Compound; Symmetry; System; Method; Remark; Result
HfS2 (P-3m1) with Re on 11.1% of the Hf sites (1.7×10²¹ cm⁻³); -; bulk layered crystal, periodic array of neutral dopants, at the undoped r2SCAN+rVV10 lattice, no spin-orbit coupling; HSE06 on r2SCAN+rVV10 geometries; not checked against measurements; "calculated mean energy of the minority-spin Re d level in the gap (above the valence band edge) 1.75 eV; calculated bottom of the minority-spin Re d level in the gap (above the valence band edge) 1.72 eV; calculated top of the minority-spin Re d level in the gap (above the valence band edge) 1.77 eV; filling of the minority-spin Re d level in the gap 0.0 %; share on Re of the minority-spin Re d level in the gap 43 %"
CoCp(CO)2 adsorbed on bare Ta(110); -; not dissociated, surface concentration 0.81E14 cm-2; rev-vdW-DF2; -; closest bonding distance of adsorbate C to surface Ta 2.13 Å
beta-gallium oxide; -; Rh substitutional on Ga, charge +2, spin 1, on the Ga site with 6 O at a mean 2.00 Å, about Cs symmetry, nucleus: O with 3 Ga at 1.93 to 2.18 Å and 1 Rh at 1.94 Å, 1.94 Å from the atom with the most spin; DD-PBE0 on HSE06 geometries; -; "Fermi contact hyperfine coupling a_iso of ¹⁷O -2.27 MHz; anisotropic ¹⁷O hyperfine coupling constant b (A∥ = a + 2b) 3.82 MHz; nuclear quadrupole coupling constant of ¹⁷O -4.51 MHz; Voronoi spin population of the atom 0.061 electrons"
IGZO; P2/m; Ga–Zn defect pair (Ga_{Zn}–Zn_{Ga}), cation-ordered cell, M = 1 μB at charge +1, M = 0 μB at charge 0, metastable structure in charge state 0; HSE06 hybrid DFT; such barriers missed their lab check, and real ones can be far lower; height of the crossing point above the initial-state minimum in the configuration coordinate diagram, electron capture at q = +1 0.54 eV
reactant complex for gas-phase abstraction from Nb(CH₃)₃Cl₂ by CH₃ to give Nb(CH₂)(CH₃)₂Cl₂ and CH₄; -; spin multiplicity 2; r2SCAN-D4//ωB97X-D3(BJ); not checked against measurements; enthalpy minus the summed enthalpies of the isolated reactants, all at 298 K -1.2 kJ mol⁻¹
HfF4(100); -; "ligand transfer F* + TiCl4 → Cl* + TiFCl3, which hands Cl to a top Hf atom (originally bonded to 6 F; already with 1 Cl in place of as many F), 1.52 nm² cell"; RPBE//r2SCAN+rVV10; "r2SCAN+rVV10 missed its lab check on barriers; a lower path may exist; the barrier may be largely the molecule's release from another site"; "E_a from the adsorbed state 1.01 eV; relative energy of the transition state, with the separated reactants as zero 1.95 eV; E_TS − E_products(ads) 0.99 eV"
uncovered (0001) face of ruthenium; -; "band of the bend of CH bonded to two C (mixed with the bend of CH bonded to two C and Ru; one mode per cell) at the reacting site before the step C5H5* + H* → CpH (earlier: CpH dissociates at a bond to H), supercell cross-section 1.0 nm²"; rev-vdW-DF2; not checked against measurements; IR intensity per cell with the field normal to the surface 0.2 km/mol
3C-gallium phosphide; -; interstitial In, at the lowest point of the migration energy curve; GGA-PBEsol; "a rival form or path lies close; not checked against measurements"; "relaxation volume ΔV_rel of the +1 charge state, Fermi energy at the valence band edge 30.3 Å^3; ΔV_rel (q = +1, E_F = E_C) 27.0 Å^3"
amorphous Ga-Zn mixed oxide with a molar Ga-to-Zn ratio of 1:5; -; "O atom (bonded to 4 Zn; 3.89 Å from the defect) at interstitial H (charge -1; as a hydroxyl; nearest metals Ga at 2.4 Å, Zn at 2.6 Å, Zn at 2.7 Å, Zn at 2.8 Å and Zn at 2.8 Å)"; LAK on r2SCAN geometries; "such values missed their lab check; a learned potential made the glass; metals trap two of the electrons, and in HSE06 such forms are almost never as stable as charge +1; includes a lasting rearrangement of the glass"; oxygen-17 quadrupolar coupling C_Q -2.07 MHz
m-HfO₂(001) on a-SiO₂; -; "Si atom (bonded to 3 O at 1.61 to 1.65 Å and 1 Si at 2.37 Å; 1.4 Å from the defect's centre; 4.2 Å into the amorphous SiO2 from the interface) at an O vacancy (charge 0; 4.6 Å into the amorphous SiO2 from the interface) in a stack"; PBEsol ΔSCF on HSE06 geometries; "atoms' shifts narrowly missed their lab check; one small model of the interface; the frozen core made Si's shifts 12% too large in test molecules"; "Si 2p binding energy shift relative to the average inside the defect-free amorphous SiO₂ -0.68 eV; ΔE_init(Si 2p) relative to the mean binding energy inside defect-free a-SiO₂ -0.17 eV; core-hole screening part of the silicon 2p XPS peak shift from the mean position inside the defect-free amorphous SiO₂ layer -0.51 eV"
amorphous In-Ga-Zn-O (In:Ga:Zn = 1:1:2); -; "Zn atom (bonded to 4 O; 3.47 Å from the defect) at interstitial H (charge +1; as a hydroxyl; nearest metals Ga at 2.5 Å, In at 2.6 Å, In at 2.7 Å, Ga at 2.9 Å and Zn at 3.0 Å)"; LAK on r2SCAN geometries; "such values missed their lab check; a learned potential made the glass"; ⁶⁷Zn quadrupole coupling constant (C_Q) -19.0 MHz
hafnium nitride; Fm3̄m; Fe substitutional on N, element-rich limits at μ_i = μ_i(pure element) or where a vacancy formation energy reaches zero, other compounds neglected; RPBE on r2SCAN geometries; not checked against measurements; "solution energy of Fe under Hf-rich conditions, relative to bulk Fe 2.77 eV; solution energy of Fe under N-rich conditions, relative to bulk Fe 3.54 eV"
a Si vacancy near the interface of pseudomorphic Ge on Si(001); -; 2.1 Å into the Si from interface 1, at a site bonded to 4 Si; HISS; "one site in one model; one charge is only metastable; the defect moves or rebonds away from this site; a nearby site is lower; a lower state of another sort isn't counted; the same calculation in HSE06 missed its lab check"; energy of the 0/-1 charge transition level above the valence-band maximum of germanium -0.71 eV
thermal MoCl₄/SiHCl₃/H₂ ALD of MoSi₂ on tetragonal MoSi₂(110) with Mo/Si termination; -; doses: 10 Pa for 2 s then 100 Pa for 10 s then 100 Pa for 10 s, with 5 s purges; a mean-field microkinetic model on optB88-vdW//rev-vdW-DF2 (worse than guessing on published processes); "this model missed its lab check; some by-products' volatility is assumed; self-limited growth; the amount may depend on the film's assumed reach"; "net Mo GPC at 300 °C 17 atoms/nm²; net Si GPC at 300 °C 35 atoms/nm²; net Mo GPC at 400 °C 19 atoms/nm²; net Si GPC at 400 °C 38 atoms/nm²"
polar orthorhombic (Pca21) Hf₀.₅Zr₀.₅O₂ with Cr on 18.8% of the cation sites and compensating vacancies on 4.69% of the O sites; -; σ = 0, Hf₁₃Zr₁₃Cr₆O₆₁ SQS (one configuration), lowest path found for P reversal of 32 f.u., no constraint on the path; HSE06 on r2SCAN+rVV10 geometries; the saddle is unconfirmed; calculated E_g (at the transition state) 3.28 eV
clean Ni(111) single-crystal surface; -; ordered monolayer of the carboxylic acid C12H24O3 (R-COOH → RCOO* + ½ H2, R = 11-hydroxyundecyl), surface density 4.81 molecules per nm², 1 in each cell; rev-vdW-DF2; "this kind of calculation missed its lab check; such tilts were far too large"; chain tilt with respect to the substrate normal 36 deg